We ran collision-limit rate theory on CCSD(T)//ωB97X-D3(BJ) on gas-phase ligand exchange between CuI and AlCl3 to form CuCl and AlCl2I (remark: not checked against measurements; no saddle was found, and the real rate may be far lower; the pair may be trapped as a complex) and found that its log10 of an upper limit on the rate constant (cm³ molecule⁻¹ s⁻¹) at 100 °C in the high-pressure limit is -16.5, its log10 of an upper limit on the rate constant (cm³ molecule⁻¹ s⁻¹) at 200 °C in the high-pressure limit is -14.9, its log10 of an upper limit on the rate constant (cm³ molecule⁻¹ s⁻¹) at 300 °C in the high-pressure limit is -13.9 and its log10 of an upper limit on the rate constant (cm³ molecule⁻¹ s⁻¹) at 400 °C in the high-pressure limit is -13.1.
When the reaction Al(N(CH3)2)(iPr-amd)* → Al(N(CH3)2)* + iPr-amd* on Al/Ni-terminated NiAl(110) (iPr-amd: N,N'-diisopropylacetamidinate) is calculated with optB88-vdW//rev-vdW-DF2 (remark: this method puts whole depositions too far uphill), the reaction energy with each species adsorbed separately is 1.06 eV.
When the decomposition of adsorbed Al(CH3CH(CH2)CH3)3Cl to adsorbed Al(CH3CH(CH2)CH3)2Cl and adsorbed CH3CH(CH2)CH3 on CoAl(110) terminated by both Al and Co is calculated with rev-vdW-DF2 (remark: an earlier saddle may be higher), the Al-C separation at the saddle point for the dissociating bond is 3.44 Å, the magnitude of the TS imaginary frequency with the slab atoms held fixed is 18 cm-1, the total net Bader charge of the adsorbed species in the TS geometry is -0.63 e and the zero-point energy correction to the forward activation energy is 0.02 eV.
When the potassium–rhodium neutral-atom pair in isolation (lowest state found, a positive value means Rh is the positive end of the dipole) is calculated with scalar-relativistic r2SCAN, the dipole moment with the atoms 0.25 Å apart is 0.88 D, the dipole moment with the atoms 0.3 Å apart is -0.05 D, the dipole moment with the atoms 0.35 Å apart is -1.88 D, the dipole moment with the atoms 0.4 Å apart is -1.90 D, the dipole moment with the atoms 0.45 Å apart is -4.07 D and the dipole moment with the atoms 0.5 Å apart is -4.03 D.
When one impact of a neutral 4 eV Xe atom on clean (111)-oriented platinum surface (incidence angle 45° from the surface normal, impact parameters 1.30 and 0.93 Å to two top-layer Pt atoms, slab at 0 K, at peak force on the projectile) is calculated with r2SCAN molecular dynamics (remark: one trajectory, not a mean), the instantaneous force on the projectile is 5.8 eV/Å, the r_NN(projectile–Pt) is 2.34 Å, the depth of the projectile relative to the highest host atom (positive below, negative above) is -1.96 Å and the projectile KE is 1.77 eV.
We ran r2SCAN on r2SCAN+rVV10 geometries on a surface Cu atom (bonded to 9 Cu, and to I and Hf of the adsorbate; 0.1 Å above the adsorbate-free surface's top heavy atom; one of 3 alike) beside intact adsorbed HfI4 on bare (111)-oriented copper surface (surface coverage 1.14 nm⁻²) and found that its ground-state partial charge on Cu from Bader analysis is 0.04 e, its Bader atomic charge q(Cu) in the core-hole final state, hole charge counted is 0.55 e and its spread of initial-state Cu 2p3/2 binding-energy shifts over like sites (maximum minus minimum) is 0.08 eV.
We ran r2SCAN ΔSCF on a molybdenum substitutional on silicon (Mo_Si) in 4H-silicon carbide (4H polytype, charge +2, on the Si site with 4 C at 1.89 to 1.90 Å, atom: Mo with 4 C at 1.94 to 1.96 Å, part of the defect) (remark: such values missed their lab check, which had only other elements) and found that its initial-state component of the Mo 3d XPS chemical shift, referenced to the molybdenum interstitial in the 0 charge state is 4.79 eV.
We ran DD-r2SCAN on nitrogen in an interstitial position (N_i) in α-quartz silica [P3_221] (N↑ − N↓ equivalent to 1 μB at q = -2 and 0 μB at q = -3, higher-lying local minimum at q = -2) (remark: one charge is never the lowest (negative U); an unsure charge correction; one vibration describes it poorly; such values missed their lab check) and found that its Huang–Rhys factor in charge state -2, starting from the geometry of charge state -3 is 57, its effective phonon energy ħΩ in charge state -2, along the -2/-3 configuration coordinate is 32 meV, its Huang–Rhys factor in charge state -3, starting from the geometry of charge state -2 is 100, its effective phonon energy ħΩ in charge state -3, along the -2/-3 configuration coordinate is 23 meV and its emission linewidth at 0 K for hole capture by the -3 charge state is 0.57 eV.
We ran B3LYP-D4/C-PCM with no outer waters on the aqueous [Cr(NH3)4(H2O)2]³⁺ ion (octahedral quartet, three unpaired electrons) and found that its d(O–H) of the most positively charged hydrogen is 0.973 Å, its zero-point vibrational energy (ZPVE) is 545.6 kJ mol⁻¹ and its coordination number of Cr is 6.
When an O atom (bonded to 4 In; 3.99 Å from the defect) at interstitial H (charge -1; as H on metal; nearest metals Zn at 1.6 Å, In at 1.9 Å, In at 2.9 Å, Zn at 3.1 Å and In at 3.5 Å) in a-In-Zn-O (cation ratio In:Zn = 5:1) is calculated with r²SCAN (remark: not checked against measurements; a learned potential made the glass; usually not the lowest form at this charge; without the cell's charged background, about 0.2 eV higher per unit of positive charge; with the core hole its sign may differ), the initial-state ΔBE(O 1s) vs. the O mean in the defect-free film is 0.37 eV and the change in the atom's initial-state O 1s binding energy on introducing the defect is 0.04 eV.
When the tantalum-nitrogen pair (Ta_Mo–N_S) in 2H-molybdenum disulfide (2H, expt. lattice constants, q = 0, Cs defect symmetry) is calculated with HSE06, the interatomic distance d_N–Mo from the defect N, averaged over 2 adjacent Mo atoms is 1.983 Å.
When fluorine in an interstitial position (F_i) in cristobalite-like germanium diselenide [I-42d] is calculated with HSE06 (remark: a lower state may be missing; the host's gap may be too narrow; this method missed its lab check), the (-/+) CTL above the VBM is 1.09 eV and the (-/+) CTL below the CBM is 1.39 eV.
We ran rev-vdW-DF2 on solid C4H9F3Ge (SMILES [CH3][Ge]([CH3])([CH3])[C](F)(F)F) (molecular solid, space group: P21/m, formula units per primitive cell: 2, packing: hypothetical, from the Si analog) (remark: this method missed its lab check on differences between like compounds) and found that its ZPE correction to the sublimation energy is -2.8 kJ mol⁻¹.
We ran r2SCAN+rVV10 on tetragonal ZrO2:Ce (P42/nmc, Ce at 12.5% of cations) (coherent with the (111) plane of the polar phase at -2% biaxial strain, in its own most stable orientation, one SQS supercell (Zr28Ce4O64)) and found that its density is 6.290 g/cm3 and its effective frequency of the polar phonons is 220 cm-1.
We ran B2GP-PLYP-D3(BJ)//ωB97X-D3(BJ) on gaseous SiH2F (name: fluorosilyl radical) and found that its adiabatic ionization energy (AIE) is 8.02 eV and its AEA is 1.34 eV.
We ran PBE0-D3(BJ)/SMD//B3LYP-D4 on the aqueous cleavage of the Ga-N bond of [Ga(OH)3-NH2]⁻ (a cluster model of GaN in an alkali) by HF with H3O⁺ (3 additional explicit water molecules, 1 M preassociated etchant, incoming ligand binds to the metal first) (remark: this method missed its lab check; includes the metal's uptake of water; the metal may hold too few waters) and found that its Gibbs free energy of the reactant complex relative to the separated reactants at 25 °C is -123.8 kJ mol⁻¹, its Gibbs free energy of the first transition state (Ga-F bond formation) relative to the separated reactants at 25 °C is -104.7 kJ mol⁻¹, its Gibbs energy with respect to the infinitely separated reactants of the intermediate with the bond intact and a new group other than water coordinated to the metal at 25 °C is -141.1 kJ mol⁻¹, its Gibbs free energy of TS2 (Ga–N bond cleavage) relative to the separated reactants at 25 °C is -101.6 kJ mol⁻¹ and its relative free energy of the product complex (PC) at 25 °C, with the sum of the isolated reactants set to zero is -144.5 kJ mol⁻¹.